{"formula": "NbC (niobium carbide)", "sg": "Fm-3m", "case": "substitutional cadmium impurity at the carbon site (Cd_C)", "xc": "RPBE on r²SCAN geometries", "remark": "not checked against measurements; the ideal crystal is unstable in this method", "heat of solution of cadmium (references: bulk Cd, diamond-phase carbon) [eV]": 6.04}
{"formula": "TaB2", "sg": "P6/mmm", "case": "Ge on Ta's site", "xc": "r2SCAN", "remark": "not checked against measurements; the ideal crystal is unstable in this method", "solution energy of Ge relative to bulk Ge and bulk Ta [eV]": 5.10}